Calculated properties

A chlorine-for-carbon substitution in 3C-SiC [F-43m, #216] (charge +3) was studied in HSE06 (remark: from a small supercell, whose images affect the defect strongly), where its nearest-neighbor Cl–Si distance (4 Si atoms) equals 2.26 angstrom and its Cl–Si stretching force constant for the 4 nearest Si neighbors equals 3.1 eV/Å².
Within ωB97M-V/SMD//B3LYP-D4, the cleavage of the Al-O bond in Al(OH)2(H2O)-OSi(OH)3 (a model cluster for Al silicate) by aqueous HF (3 further explicit waters, etchant at 1 mol/L, a path on which the metal first binds the new group) (remark: this method missed its lab check; includes the metal's uptake of water; the metal may hold too few waters; forms with a further bridge, which can be much lower, were left out) is found to have a G(reactant complex) − G(separated reactants) at 25 °C of -10.9 kJ mol⁻¹, a relative Gibbs energy of TS1 (Al-F bond forming and H transfer, 25 °C, separated reactants taken as zero) of 13.0 kJ mol⁻¹, a ΔG of the first intermediate (bond unbroken, new non-aqua ligand on the metal) vs. separated reactants at 25 °C of -45.6 kJ mol⁻¹, a relative free energy of the second transition structure (H transfer) at 25 °C, with the sum of the isolated reactants set to zero of -15.2 kJ mol⁻¹, a second-intermediate free energy referenced to the free reactants (bond not yet broken, entering group other than water bonded to the metal, 25 °C) of -24.2 kJ mol⁻¹ and a ΔG(separated reactants → Al-O cleavage TS3) at 25 °C of -4.0 kJ mol⁻¹.
the gas-phase ligand-exchange reaction Rh(CH2CHCH2)3 + Al(CH3)3 → Rh(CH2CHCH2)2(CH3) + Al(CH2CHCH2)(CH3)2 was studied in transition-state theory with Eckart tunneling on ωB97M-V//ωB97X-D3(BJ) (remark: not checked against measurements; part of the path wasn't followed, so the barrier may be higher; a lower saddle may exist), where its log10 k_HPL at 100 °C (k in cm³/molecule/s) equals -24.9, its log10 k_HPL at 200 °C (k in cm³/molecule/s) equals -23.1, its log10 k_HPL at 300 °C (k in cm³/molecule/s) equals -21.9 and its log10 k_HPL at 400 °C (k in cm³/molecule/s) equals -21.0.
cyclo[CH2CH2CH2CH2CH2CH]* → cyclo[CH2CH2CH2CH2CHCH]* + H* on Ni(111) was studied in harmonic transition-state theory on RPBE//rev-vdW-DF2, where its log10(k1/s⁻¹), forward step, T = 200 °C equals 8.0, its log10(k1/s⁻¹), forward step, T = 300 °C equals 8.9, its log10(k1/s⁻¹), forward step, T = 400 °C equals 9.5 and its log10 of the reverse reaction rate per site in s⁻¹ at unit coverages and 300 °C equals 7.0.
Within r2SCAN+rVV10, ZnO (wurtzite), Cd content 25% of cation sites ((0001) film at -1% biaxial strain, one quasi-random Zn36Cd12O48 cell) is found to have an average Bader charge per Zn atom of 1.29 e, an average Bader charge per Cd atom of 1.21 e and an average Bader charge per O atom of -1.27 e.
Within a collision-limit estimate on ωB97M(2)//PBE0-D3(BJ) with Lindemann falloff, the gas-phase reaction Al(C2H5)2(dmap) → Al(CH3NCH2CH(CH3)O)(C2H5)2 + CH3 (dmap: 1-dimethylamino-2-propoxide) (remark: not checked against measurements) is found to have a log10 of an upper bound on the rate constant in s⁻¹ at 300 °C, in 100 Pa of N2 of -10.4.
Within PBEsol ΔSCF on r2SCAN+rVV10 geometries, a surface Ir atom (bonded to 9 Ir, and to C of the adsorbate; 0.1 Å above the adsorbate-free surface's top heavy atom; one of 2 alike) beside the adsorbed product of the step Ru(EtCp)2 → C14H17Ru* + H* (Ru(EtCp)2 dissociates at a C-H bond of an ethyl's CH3) on pristine Ir(111) (coverage 0.98 per nm²) (remark: its lab check passed, but had no case like this; the product may have lower forms) is found to have an Ir 4f7/2 binding energy (referenced to the Fermi level, calibrated to one measured line) of 60.46 eV and an Ir 4f7/2 core-level shift with respect to the substrate line of -0.34 eV.
Within r2SCAN+rVV10, the polar o-phase of Hf0.5Zr0.5O2 (Pca2₁) ((101) film at +3% biaxial strain, one quasi-random Hf16Zr16O64 cell) is found to have an average Bader charge per Hf atom of 2.74 e, an average Bader charge per Zr atom of 2.69 e and an average Bader charge per O atom of -1.36 e.
Within RPBE ΔSCF on r2SCAN+rVV10 geometries, a surface Ti atom (bonded to 7 Si, and to Cl of the adsorbate; 0.1 Å above the adsorbate-free surface's top heavy atom) beside reacted AlMe2Cl (inserted into a surface bond) on bare C54-TiSi2(001) (coverage 0.64 per nm²) (remark: its lab check passed, but had no case like this; the thin slab distorts; the surface is metastable, as it has a lower form; other products may be lower) is found to have a Ti 2p3/2 core-level shift with respect to the substrate line of 0.63 eV.
an Al DB with three N back bonds near the Si3N4/Al0.25Ga0.75N interfaces on the polar faces (0.7 Å into the Al0.25Ga0.75N from interface 1, the metal face, (0001), of Al0.25Ga0.75N against Si3N4, total charge 0, reaction: among the atoms of Al-H + HF, a step that breaks Al-H and N-H and forms H-H) was studied in RPBE (remark: one path at one site in one model; a more direct path may be much lower; not checked against measurements), where its Ea (forward) equals 0.26 eV and its reverse barrier equals 0.44 eV.
Within CCSD(T)//ωB97X-D3(BJ), the gas-phase dissociative ionization e⁻ + SeH(NCO) → SeH⁺ + NCO + 2 e⁻ (remark: not checked against measurements) is found to have a 0 K thermochemical limit for the reaction of 12.23 eV.
CH3CH2CO* → CH3CHCO* + H* on Co(0001) was studied in optB88-vdW//rev-vdW-DF2 (remark: the same calculation in rev-vdW-DF2 missed its lab check), where its activation energy from the adsorbed reactant equals 0.67 eV.